| Crystal | Symmetry | System | Theory | Result |
|---|---|---|---|---|
| HfSeTe | P3m1 | free-standing 2D crystal, thickness of 2 layers | LDA+SOC | N(E) within ~0.2 eV of EF 0.249 states/eV per atom |
| ZrNi4As2 (001) surface | P42/mnm | 5.6 Å thin film | WC | N(E) within ~0.2 eV of EF 0.881 states/eV per atom |
| CaPd2Ge2 (100) surface | I4/mmm | 8.7 Å thin film | DFT (PBE) | N(E) within ~0.2 eV of EF 0.575 states/eV per atom |
| RuIrO4 (100) surface | P-421m | 4.5 Å thin film | DFT-LDA | N(E) within ~0.2 eV of EF 0.914 states/eV per atom |
| TaWSe4 | Cm | free-standing 2D crystal, thickness of 2 layers | DFT (PBEsol) | N(E) within ~0.2 eV of EF 0.546 states/eV per atom |
| PtSb2 (platinum diantimonide) | P-3m1 | (10-10) facet, 6.9 Å thin film | PBE+D3(BJ)-ATM+SOC | N(E) within ~0.2 eV of EF 0.684 states/eV per atom |
| HfTi2N3 | Immm | - | DFT-LDA | N(E) within ~0.2 eV of EF 0.418 states/eV per atom |
| La2Co3 (110) surface | Cmce | 6.4 Å thin film | DFT (PBEsol) | N(E) within ~0.2 eV of EF 1.100 states/eV per atom; spin polarisation near the Fermi level -33.05 %; max. atomic spin moment ms 1.272 Bohr magnetons |